r2SCAN predicts that FePdPt3 [Cm] has a density of states within about 0.4 eV of the Fermi level of 0.930 states/eV per atom, a spin polarisation near the Fermi level of -34.05 %, a shear modulus (Hill average) of 72.09 GPa, a Young's modulus (Hill average) of 195.8 GPa, a largest spin moment on one atom of 3.499 μB and an energy of mixing from FePt4 and FePd4 in the I4/m structure of -12.75 meV/atom. r2SCAN gives the (101) surface plane of Cu9Ag [P4/mmm, tetragonal] (10.2 Å thin film) a mean distance to the nearest neighbour of 2.481 Å, a distance between the film's outermost nuclei of 9.391 Å and a shortest distance between two atoms of 2.426 Å. vdW-DF-cx gives the (101) surface plane of ZnPt5 [P4/mmm, tetragonal] (10.7 Å thin film) (remark: doubtful: it includes the strain energy of another functional's geometry) a surface energy of 2.2 J/m². HSE06 gives the neutral V_Mg defect (11-fold site) in Sn2Mg5 [C2/c, monoclinic] (28-atom supercell, Mg-rich conditions) (remark: doubtful: it includes the strain energy of another functional's geometry) a formation energy of 0.2 eV.